Formula & Symmetry & Method & Remark & Magnetic moment per atom [μ_B/atom] \\
\hline
RbYO$_2$ & R$\bar{3}$m & r2SCAN & - & 0.00 \\
eta-Zr$_4$Ru$_2$N & - & r2SCAN & - & 0.00 \\
Ba8BiZn4W3O24 & Pm-3m & r2SCAN & - & 0.00 \\
MgAl$_2$O$_4$ & P2$_1$3 & r2SCAN & - & 0.00 \\
AgInW2O8 & P2/c & HSE06 & - & 0.00 \\
Rb$_2$WO(O$_2$)F$_4$ & Cmc2$_1$ & r2SCAN+rVV10 & - & 0.00 \\
LiBaGa$_2$AlN$_4$ & I4/m & r2SCAN+rVV10 & - & 0.00 \\
SnGe2Si & I-42d & PBEsol & - & 0.00 \\
GeAs & C2/m & r2SCAN & - & 0.00 \\
fergusonite LuNbO$_4$ & - & HSE06 & - & 0.00 \\
LiZn5Ti12O30 & Amm2 & r2SCAN & the magnetic order is undecided & 0.02 \\
Ag$_3$In$_4$O$_8$ & R$\bar{3}$m & r2SCAN & - & 0.00 \\
CdBe$_3$Te$_4$ & I$\bar{4}$2m & r2SCAN & - & 0.00 \\
TiNbAl$_5$Si & P4/mmm & r2SCAN & - & 0.00 \\
Sr$_3$Cu$_2$In$_3$ & C2/m & r2SCAN & - & 0.00 \\
Cd$_3$SnP$_2$Se$_2$ & P$\bar{4}$m2 & r2SCAN & - & 0.00 \\
V2WO6 & P42/mnm & r2SCAN+U & - & 0.00 \\
Na$_2$HfGeO$_5$ & Cmc2$_1$ & r2SCAN+rVV10 & - & 0.00 \\
HgSb$_2$O$_6$ & P$\bar{3}$1m & r2SCAN+rVV10 & - & 0.00 \\
RbGa2AlF8 & Cmme & r2SCAN+rVV10 & - & 0.00 \\
Mo$_2$CoB$_2$ & Immm & r2SCAN & - & 0.00 \\
LiYF$_4$ & Ia$\bar{3}$d & r2SCAN & - & 0.00 \\
MnNb$_7$S$_{16}$ & Pmma & r2SCAN+rVV10 & - & 0.13 \\
Y$_4$Al$_3$Cr$_3$F$_{30}$ & R$\bar{3}$ & r2SCAN & the magnetic order is undecided & 0.07 \\
PtAlGeIrTe$_2$ & P2$_1$/c & r2SCAN+D4 & - & 0.00 \\
Fe$_4$AlB$_4$ & Immm & r2SCAN & - & 0.76 \\
KSr$_2$VO$_5$ & I4/mcm & r2SCAN & - & 0.00 \\
TiRuTe & F$\bar{4}$3m & r2SCAN+rVV10 & - & 0.00 \\
PtZn & F$\bar{4}$3m & r2SCAN+rVV10 & - & 0.00 \\
Zn$_{16}$Hf$_{15}$WO$_{48}$ & R3 & HSE06 & the magnetic order is undecided & 0.03 \\
Ca$_{23}$YPaW$_7$O$_{48}$ & P$\bar{1}$ & r2SCANh & - & 0.00 \\
Pb$_2$GaTaO$_6$ & R3 & r2SCAN & - & 0.00 \\